{"formula": "rhombohedral Al1 In1 N5 Sc3", "sg": "R3m", "xc": "DFT (LDA)", "ΔEf [eV atom⁻¹]": -1.70}